First-principles data

| Formula | Symmetry | Functional | Remark | Energy of mixing from TaWSe3Te and TaWSe3S in the Pm structure [meV/atom] |
|---|---|---|---|---|
| ordered TaWSe3Te0.5S0.5 | Cm | r2SCAN+D3(BJ) | doubtful: the cell and its end members may not have kept one structure | 0.134 |